DFT results

Compound	Space group	Theory	Result
cubic CsK$_{2}$P	Fm$\bar{3}$m	AM05	bulk modulus 17 GPa
tetragonal HfZrSi$_{2}$O$_{8}$	I$\bar{4}$m2	DFT (PBEsol)	formation energy -3.29 eV/atom